{"formula": "wurtzite-structure ZnO with 16.7% of its cation sites occupied by Mg", "case": "(0001) film at 0% biaxial strain, one quasi-random Zn40Mg8O48 cell, lowest unconstrained path found for polarization reversal in 48 formula units", "xc": "DFT (LDA)", "remark": "not checked against measurements", "switching barrier [meV per formula unit]": 64.4}
{"formula": "wurtzite AlN with Y on 16.7% of the cation sites", "case": "(0001) film at -3% biaxial strain, one quasi-random Al40Y8N48 cell, lowest unconstrained path found for polarization reversal in 48 formula units", "xc": "DFT-PBEsol", "remark": "not checked against measurements", "switching barrier [meV per formula unit]": 63.7}
{"formula": "wurtzite-phase Al₀.₆₇Sc₀.₃₃N in which phosphorus occupies 8.33% of the anion positions", "case": "stress-free, one quasi-random Al32Sc16P4N44 cell, uniform polarization reversal through the layered hexagonal structure", "xc": "DFT-PBEsol", "remark": "not checked against measurements", "switching barrier [meV per formula unit]": 146.8, "energy of the reversed state relative to the start, with the dopants left in place [meV per formula unit]": 9.3, "spontaneous polarization (half the charge switched along c) [μC/cm²]": 103.8}
{"formula": "wurtzite Ga0.75Sc0.25N with Lu on 12.5% of the cation sites", "case": "stress-free, one quasi-random Ga30Sc12Lu6N48 cell, uniform polarization reversal through the layered hexagonal structure", "xc": "DFT-PBEsol", "remark": "not checked against measurements", "switching barrier [meV per formula unit]": 161.4, "energy of the reversed state relative to the start, with the dopants left in place [meV per formula unit]": 2.9, "spontaneous polarization (half the charge switched along c) [μC/cm²]": 109.7}
{"formula": "wurtzite-structure AlN with 41.7% of its cation sites occupied by Sc", "case": "(0001) film at -3% biaxial strain, one quasi-random Al28Sc20N48 cell, uniform polarization reversal through the layered hexagonal structure", "xc": "HSE06 on r2SCAN+rVV10 geometries", "remark": "not checked against measurements", "switching barrier [meV per formula unit]": 394.6}
{"formula": "Hf₀.₅Zr₀.₅O₂ in space group Pca2₁ (No. 29)", "case": "(111) film at 0% biaxial strain, one quasi-random Hf16Zr16O64 cell, uniform polarization reversal with oxygen crossing the cation planes, through Pbcm", "xc": "DFT (LDA)", "remark": "not checked against measurements", "switching barrier [meV per formula unit]": 154.0, "spontaneous polarization (half the charge switched along c) [μC/cm²]": 66.8}
{"formula": "polar orthorhombic Hf₀.₅Zr₀.₅O₂ (space group 29) with a cation-site C fraction of 6.25%", "case": "stress-free, one quasi-random Hf15Zr15C2O64 cell, lowest unconstrained path found for polarization reversal in 32 formula units", "xc": "DFT-PBEsol", "remark": "not checked against measurements", "switching barrier [meV per formula unit]": 39.0}
{"formula": "oxygen-deficient ferroelectric o-phase Hf₀.₇₅Zr₀.₂₅O₂ (Pca2_1), uncompensated, O-site vacancy fraction 1.56%", "case": "stress-free, one quasi-random Hf24Zr8O63 cell, uniform polarization reversal with the polar and spacer layers swapping roles", "xc": "HSE06 on r2SCAN+rVV10 geometries", "remark": "not checked against measurements; may be too low, as this method's own top may lie elsewhere; another path to the same state is lower", "switching barrier [meV per formula unit]": 62.1}